Si on Y's site next to a vacancy of O in cubic Y2O3 [Ia-3] (charge +2, spin 1/2, on the Y site with 6 O at a mean 2.28 Å, about C1 symmetry, nucleus: O with 4 Y at 2.19 to 2.34 Å, 2.19 Å from the atom with the most spin) was studied in r2SCAN on HSE06 geometries (remark: in a test radical the isotropic part was over 25% off the all-electron value), where its ¹⁷O Fermi contact term equals -22.2 MHz and its uniaxial hyperfine constant b of the oxygen-17 nucleus (A∥ = a + 2b) equals -5.11 MHz.
Within HSE06-D3(BJ) on r2SCAN+rVV10 geometries, a bilayer of GaSe-type In2SSe (S-In-In-Se from the bottom) in AbbA AbbA stacking (sites labeled bottom to top, uppercase for anions and lowercase for cations) (remark: not checked against measurements; sensitive to the layer spacing, which this method didn't relax) is found to have a relative stacking energy (AbbA BccB set to zero) of 131.05 meV per unit cell.
hydrogen loss from adsorbed SiH<sub>3</sub>Cl (SiH<sub>3</sub>Cl* → SiH<sub>2</sub>Cl* + H*) on the Si-terminated C54-TiSi<sub>2</sub>(111) slab carrying 4.4 preadsorbed CH<sub>3</sub>CH(CH<sub>3</sub>)O/nm² (in-plane cell area 1.36 nm²) was studied in RPBE//rev-vdW-DF2 (remark: the surface itself rearranges; the layer rearranges into a higher form than its reference, and a lower one may exist; the layer has a lower arrangement that the search missed; counts from the reactant's rearranged layer; the top may be too high, as its layer is in a higher form than the reactant's; the search may have missed a lower arrangement of the layer), where its E<sub>TS</sub> − E(separately adsorbed products) equals 0.08 eV.
the second intermediate in the aqueous cleavage of the Si-H bond of Si(CH3)3-H (a cluster model of hydrogen-rich SiC or SiCO) by OH⁻ (3 further explicit waters, etchant at 1 mol/L, associative path; at this point: with the bond broken and a new group on the center) was studied in B3LYP-D4/C-PCM, where its length of the Si–H bond to the leaving group equals 3.531 Å, its Si–O bond distance (new bond) equals 1.674 Å and its bond angle between the newly attached and departing groups equals 38 °.
Within r2SCAN+rVV10, the band of the symmetric Si-H stretch of SiH2 bonded to Cl and O (one mode per cell) at the reacting site after the step O-SiMe3* + SiH2Cl2 → O-SiH2Cl* + SiMe3Cl (earlier: SiMe3(NMe2) binds at O-H and loses NMe2 as HNMe2) on α-cristobalite SiO2(101) with 4.9 single silanols per nm² (1.6 nm² cell) (remark: the product may have lower forms) is found to have an average length of the bonds undergoing the stretching vibration of 1.472 Å and a k<sub>∥</sub> (Cartesian, interatomic, along the bond) of 17.6 eV/Å².
Within r2SCAN, interstitial F in CoSi2 [Fm-3m] (under 1 bar each of HF and H2, if no compound forms) (remark: not checked against measurements) is found to have a base-10 logarithm of the solid solubility of fluorine at 100 °C in atoms per matrix atom of -31.0, a base-10 logarithm of the solid solubility of fluorine at 400 °C in atoms per matrix atom of -18.6 and a base-10 logarithm of the solid solubility of fluorine at 800 °C in atoms per matrix atom of -12.7.
Within PBEsol ΔSCF on HSE06 geometries, an O atom (bonded to 1 Zn at 1.99 Å and 3 In at 2.13 to 2.40 Å; 4.7 Å from the defect's centre; 4.4 Å into the amorphous InGaZn4O7 from the interface) at an O vacancy with added NH (charge 0; 1.2 Å into the amorphous InGaZn4O7 from the interface) in a stack of a-HfO<sub>2</sub> on a-InGaZn<sub>4</sub>O<sub>7</sub> (remark: atoms' shifts narrowly missed their lab check; one small model of the interface) is found to have a core-level shift (CLS) of O 1s from its mean binding energy inside the pristine (defect-free) amorphous InGaZn<sub>4</sub>O<sub>7</sub> of -0.11 eV, an O 1s binding energy shift due to initial-state effects, relative to the line averaged over the interior of the amorphous InGaZn<sub>4</sub>O<sub>7</sub> before the defect is introduced of -0.02 eV and a final-state shift ΔE<sub>FS</sub>(O 1s) vs. the mean line inside a-InGaZn<sub>4</sub>O<sub>7</sub> without the defect of -0.09 eV.
Within r2SCAN+rVV10 with HSE06 band edges, the point defect Cu<sub>i</sub> in stibnite antimony trisulfide (remark: a lower state may be missing; less sure for a partly filled d or f shell) is found to have a (-1/+1) transition level above the valence band of 1.39 eV, a (-1/+1) transition level below the conduction band of 0.43 eV, a (-3/-1) transition level above the valence band of 1.50 eV and a (-3/-1) transition level below the conduction band of 0.32 eV.